First-principles data

rhombohedral BaO3Ti, Co_i center by DD-RSH-CAM (remark: a lower state may be missing; less sure for a partly filled d or f shell; this method missed its lab check) => (3+/2+) triple donor level above the valence band 1.98 eV, (3+/2+) triple donor level below the conduction band 3.21 eV, (2+/+) double donor level above the valence band 3.90 eV, (2+/+) double donor level below the conduction band 1.29 eV, (+/-) transition level above the valence band 4.15 eV, (+/-) transition level below the conduction band 1.04 eV
amorphous Ga-Zn-O with Ga:Zn = 1:2, O atom (bonded to 4 Zn; to 3 Zn without the defect; 3.15 Å from the defect) at an O vacancy holding one H (charge +1; as H on metal; the missing O was bonded to 2 Ga and 1 Zn; nearest metals Ga at 2.1 Å, Zn at 2.3 Å, Ga at 2.4 Å, Ga at 3.0 Å and Zn at 3.2 Å) by HSE06 on r2SCAN geometries (remark: such values missed their lab check; a learned potential made the glass; includes a lasting rearrangement of the glass) => oxygen-17 quadrupolar coupling C_Q 1.73 MHz